Calculated properties

Task: estimate the r2SCAN+rVV10//rev-vdW-DF2 result for the decomposition of SiCl2* to SiCl* + Cl* over silicon-terminated Mo3Si(110) with preadsorbed fluorine (14.8 atoms/nm²) (slab area 1.35 × 10⁻¹⁴ cm² per cell) (remark: the same calculation in rev-vdW-DF2 missed its lab check on clean surfaces' barriers; the layer has a lower arrangement that the search missed; the barrier may be too high, as the path starts above the reactants' lowest state; the surface itself rearranges; counts from the reactant's rearranged layer; the top may be too high, as its layer is in a higher form than the reactant's; may include a further rebuilding of the surface; only an estimate, as no saddle converged).
Answer: transition-state energy relative to that on the clean surface, both referenced to the gas phase 1.33 eV